Computed values

Ni4N (P-43m), +1% biaxial strain in the (001) plane | GGA-PBE | electronic DOS in a window of about ±0.2 eV centered on the Fermi energy 0.941 states/eV per atom | elastic strain energy 0.100 meV/atom | ⟨σ∥⟩ (tension positive) 0.180 GPa
Cd2SSe (Cm) | PET-OMAD-S (machine-learned potential) | E_form -0.59 eV/atom
alpha-cobalt, +1.6% biaxial strain in the (0001) plane | r²SCAN | electronic DOS in a window of about ±0.2 eV centered on the Fermi energy 0.778 states/eV per atom | avg. Fermi velocity vF 3.565 10⁵ m/s | spin polarization around the Fermi energy -67.05 % | maximum local spin moment 1.902 Bohr magnetons | ⟨σ∥⟩ (tension positive) 7.319 GPa [lab value: unstrained Co (P63/mmc): ordered moment 1.72 μB (for Co, 0 K, neutron diffraction)]
Cu1 F4 Sb1 (#65), at 2 GPa | GGA-PBEsol (remark: doubtful) | cell length b 6.943 Å | cell parameter along the c axis 3.597 Å | mean distance to the closest neighbouring atom 2.104 Å | shortest Cu nearest-neighbour distance 2.073 Å | largest Cu–ligand distance in the first coordination shell 2.222 Å
Al1 As3 B1 Ga1 (#156), +1.6% biaxial strain in the (0001) plane, other dimensions held | GGA-PBE | elastic strain energy 5.497 meV/atom | ⟨σ∥⟩ (tension positive) 2.610 GPa
ScInAl2N4 (P3m1) | LDA (remark: doubtful: it includes the strain energy of another functional's geometry) | E_form -1.29 eV/atom
Bi1 Ge1 Mg1 P1 (#160) | revPBE | avg. Fermi velocity vF 7.145 10⁵ m/s
Co8 Ge1 P5 (#63) | GGA-PBE | E_form -0.42 eV/atom
α-quartz silica (#154), +3.6% biaxial strain in the (0001) plane, other dimensions held | GGA-PBEsol | εs 4.5 [lab value: unstrained SiO2 (hexagonal, P3121): static permittivity 4.5 (at 1 MHz)]
double perovskite LiSr₂ReO₆ (#225), +2% uniaxial strain along [111] | r²SCAN | elastic strain energy 2.619 meV/atom | σ (uniaxial, tension positive) 3.432 GPa
rutile (titanium dioxide) | GGA-PBE | E_form -3.01 eV/atom [lab value: formation enthalpy -944 kJ/mol (rutile, 298 K)]
hexagonal rhenium diboride | GGA-PBEsol | unit-cell edge length a 2.895 Å | cell parameter along the c axis 7.464 Å | calculated density 12.74 g/cm³ | mean distance to the closest neighbouring atom 1.955 Å [lab value: a = 2.9, c = 7.478 Å (hexagonal, powder), density 12.68 g/cm³ (hexagonal, theoretical density)]
21R-silicon carbide, +1.5% uniaxial strain along [0001], other dimensions held | GFN1-xTB (tight binding) | calculated minimum vertical band gap 2.958 eV [lab value: unstrained SiC (3C, F-43m): smallest direct gap 6.0 eV (298 K)]
Sc4In3N7 (C2/m), +1% uniaxial strain along [010] | GGA-PBE | εs 53.5
S1 Se4 Te3 Ti4 (#6) | rVV10 | E_form -0.85 eV/atom
K2La2Hf3O10 (I4/mmm) | GGA-PBE | V/N 15.3 A^3/atom